When interstitial Fe in diamond cubic Si (Fd-3m) (charge 0, spin 1, about Td symmetry, nucleus: Fe with 10 Si at 2.39 to 2.74 Å, part of the defect and with the most spin) is calculated with r²SCAN on HSE06 geometries, the integrated spin magnetization in the atom's Voronoi volume is 2.107 electrons.